Simulation summary

* Nd3Si2S8Br in C2/c: DFT (r2SCAN) 11 component of the elastic stiffness tensor in Voigt notation 78.2 GPa, 12 component of the elastic stiffness tensor in Voigt notation 38.7 GPa, 13 component of the elastic stiffness tensor in Voigt notation 31.1 GPa, 22 component of the elastic stiffness tensor in Voigt notation 87.9 GPa, 23 component of the elastic stiffness tensor in Voigt notation 47.6 GPa, 33 component of the elastic stiffness tensor in Voigt notation 86.9 GPa
* Y3Cu4B4C3 in I4/mmm: DFT (r2SCAN) 11 component of the elastic stiffness tensor in Voigt notation 249 GPa, 12 component of the elastic stiffness tensor in Voigt notation 116 GPa, 13 component of the elastic stiffness tensor in Voigt notation 85.6 GPa, 33 component of the elastic stiffness tensor in Voigt notation 282 GPa, 44 component of the elastic stiffness tensor in Voigt notation 62.1 GPa, 66 component of the elastic stiffness tensor in Voigt notation 127 GPa